Sr4Sb2N, (100) film, about 10 Å thick (on the ordered crystal's own axes), with P for the outermost Sb; r2SCAN; electron work function: 3.16 eV
LaHg2, (11-20)-cut slab, around 8 Å in thickness; r2SCAN; electron work function: 3.86 eV
WRu4Al3 in I4/mmm, (100) slab, 4.2-Å-thick slab; PBEsol; electron work function: 4.87 eV
α-B in R-3m, (10-11) surface, 8.0 Å film; WC; electron work function: 4.85 eV; vs measured: B (phase not stated): work function = 4.5 eV (photoelectric)
La2Pd4P3 in I-4m2, (100) slab, 4.2-Å-thick slab; r2SCAN+SOC; electron work function: 3.88 eV
Ca3RhCu in Pmmn, (100) surface, 12.6 Å film; r2SCAN; electron work function: 2.98 eV
KCuFCl2 in I4/mcm, (100) slab, 7.0-Å-thick slab; LDA; electron work function: 6.83 eV
TiRhP in P-62m, (10-10) slab, 16.2-Å-thick slab; PBEsol; electron work function: 3.80 eV
HgAs2 in P-3m1, (11-20) slab, 11.1-Å-thick slab; vdW-DF3-opt2 (remark: doubtful); electron work function: 4.53 eV
NiAuSn6 in R-3, (10-10) surface, 5.5 Å film; r2SCAN; electron work function: 4.33 eV
YRuSn3 in I4mm, (100) surface, 9.3 Å film; r2SCAN (remark: doubtful: the cells may differ in a second way, such as a distortion that only some of them made, so their differences needn't come from the stated change); electron work function: 4.28 eV
Ba4In2O in I41/amd, (001) surface, 22.8 Å film; PBEsol; electron work function: 2.59 eV
Y3PdAg2 in P4/mmm, (110) slab, 10.0-Å-thick slab; vdW-DF3-opt2; electron work function: 3.52 eV
SrAu2Sn2 in P21/m, (010) slab, 4.6-Å-thick slab; r2SCAN; electron work function: 3.52 eV
Ag2CuInS4 in I-4, (100) surface, 8.4 Å film; PBEsol; electron work function: 5.25 eV
HfZrS2Te2 in C2/m, isolated sheet, 3-layer-thick film; MS-PBEl; electron work function: 4.95 eV
TaMoN in P4/nmm, (110) slab, 8.7-Å-thick slab; HSE06; electron work function: 3.72 eV
Hf5In3, (110)-cut slab, t_film ≈ 11 Å, surface ∥ parent {100}_cubic, outermost In → Ga; HSE06; electron work function: 3.83 eV
Sc2HfIr3 in P4/mmm, (110) surface, 6.6 Å film; PBEsol; electron work function: 4.35 eV
VRh2Ga in P4/mmm, (110) surface, 7.9 Å film; r2SCAN+SOC; electron work function: 4.72 eV
LaCu3Ge2 in P63/mmc, (10-10) slab, 10.6-Å-thick slab; vdW-DF3-opt1; electron work function: 4.46 eV
Ti3ZnN in P63/mmc, (10-10) slab, 9.8-Å-thick slab; r2SCAN; electron work function: 4.38 eV
MgAg5Ga6 in C2/m, (010) slab, 13.2-Å-thick slab; r2SCAN; electron work function: 4.37 eV
HfZrMoIr in F-43m, (110) slab, 4.6-Å-thick slab; LDA; electron work function: 4.02 eV
MnPtGe in P-6m2, (11-20) slab, 4.2-Å-thick slab; MS-B86bl; electron work function: 4.43 eV
beta-zirconium monosilicide, (100) slab, 5.6-Å-thick slab; HSE06; electron work function: 3.89 eV
Ta3Ru2Al in P4/mmm, (110) surface, 6.3 Å film; LDA; electron work function: 4.72 eV
Y5Ir2, (001)-cut slab, approx. thickness 7 Å, Cu instead of the outermost Ir; r2SCAN; electron work function: 3.23 eV
NiSi2 in Fm-3m, (311) surface, 4.9 Å film; r2SCAN+rVV10; electron work function: 4.93 eV; vs measured: NiSi2 (Fm-3m): work function = 5.03 eV
YNi2Zn4, (100) film, about 10 Å thick (on the ordered crystal's own axes); r2SCAN; electron work function: 4.08 eV
Ti4CuAl3 in R3m, (11-20) surface, 5.7 Å film; HSE06 (remark: doubtful: the cells may differ in a second way, such as a distortion that only some of them made, so their differences needn't come from the stated change); electron work function: 3.61 eV
Y8InSe4 in I4/m, (101) slab, 3.8-Å-thick slab; HISS; electron work function: 3.25 eV